Calculated properties

1. lanthanum titanium oxide (La<sub>2</sub>Ti<sub>4</sub>O<sub>11</sub>) in C2/c, #15: r2SCAN splitting of the top two valence bands 0.00 eV
2. barium copper niobium oxide (Ba<sub>4</sub>CuNb<sub>3</sub>O<sub>12</sub>) in Im-3m, #229: r2SCAN splitting of the top two valence bands 0.00 eV
3. potassium calcium tin sulfide (K<sub>2</sub>CaSnS<sub>4</sub>) in I-42m, #121: r2SCAN+rVV10 splitting of the top two valence bands 0.00 eV
4. Na3NiRh3S8 in R-3m: r2SCAN splitting of the top two valence bands 0.02 eV
5. lithium platinate in C2/m, #12: r2SCAN splitting of the top two valence bands 0.01 eV
6. thallium strontium scandium bromide (TlSrScBr<sub>6</sub>) in P-31c, #163: r2SCAN+rVV10 splitting of the top two valence bands 0.40 eV
7. rubidium lithium thallium telluride (Rb<sub>2</sub>LiTlTe<sub>2</sub>) in Ibam, #72: r2SCAN+rVV10 splitting of the top two valence bands 0.00 eV
8. H<sub>2</sub>LiNSr<sub>2</sub> in Pnma, #62: r2SCAN splitting of the top two valence bands 0.00 eV
9. bismuth indium sulfide (Bi<sub>3</sub>In<sub>5</sub>S<sub>12</sub>) in C2/m, #12: r2SCAN splitting of the top two valence bands 0.02 eV
10. radium chloride (RaCl<sub>4</sub>) in C2/m, #12: r2SCAN+rVV10 splitting of the top two valence bands 0.05 eV
11. CaMgSn intermetallic in P2<sub>1</sub>/m, #11: r2SCAN splitting of the top two valence bands 0.00 eV
12. rubidium strontium neptunium oxide (RbSr<sub>2</sub>NpO<sub>6</sub>) in P2<sub>1</sub>/c, #14: r2SCAN splitting of the top two valence bands 0.00 eV
13. Fr2KScBr6 in Fm-3m: r2SCAN+rVV10 splitting of the top two valence bands 0.00 eV
14. Ac<sub>2</sub>KNpO<sub>8</sub> in P2/m, #10: r2SCAN splitting of the top two valence bands 0.37 eV
15. rubidium chloride (RbCl<sub>3</sub>) in Pnma, #62: r2SCAN+rVV10 splitting of the top two valence bands 0.00 eV
16. cesium gold bromide (Cs<sub>5</sub>AuBr<sub>4</sub>) in I4/mmm, #139: r2SCAN+rVV10 splitting of the top two valence bands 1.06 eV